With GW (G0W0 from PBE), we obtain for ScGe2SbSe5 (P3m1) a calculated electronic band gap of 0.89 eV.

Experiment gives unstrained LiCl (NaCl structure, Fm-3m) a band gap of 9.4 eV. Calculations on LiCl (P63mc) (+1.5% shear strain between [0001] and [11-20]) with GW (G0W0 from PBE) yield a calculated electronic band gap of 8.91 eV.

With GGA-PBE, we obtain for MoCo3Si8 (Cmmm) a calculated electronic band gap of 0.00 eV.

With GGA-PBEsol, we obtain for TaTi2PdSi4 (Pmmm) (at 20 GPa) a calculated electronic band gap of 0.00 eV.

With SCAN, we obtain for Ga2S2Te (I4_1md) (+2.4% biaxial strain in the (001) plane) a calculated electronic band gap of 2.39 eV.

With TASK, we obtain for Sn3ZrSe8 (P-3m1) a calculated electronic band gap of 0.96 eV.

With HSE, we obtain for Ag2PbGeSe4 (I-4) a calculated electronic band gap of 1.03 eV.

With LAK, we obtain for Sr2PbSnO6 (P4/mmm) a calculated electronic band gap of 0.42 eV.